Calculated properties

crystal, space group, case, theory, remark, ¹⁹⁷Au Fermi contact term a_iso [MHz], dipolar part T of the ¹⁹⁷Au hyperfine coupling (A∥ = a_iso + 2T) [MHz]
diamond cubic Si, "Fd-3m, No. 227", "Au–F complex (Au_Si–F_i), charge +1, spin 1/2, about Cs symmetry, nucleus: Au with 6 Si at 2.44 to 2.91 Å and 1 F at 2.57 Å, part of the defect, 2.46 Å from the atom with the most spin", DD-PBE0 on HSE06 geometries, transition-metal guests' couplings missed their lab check, -52.5, 13.3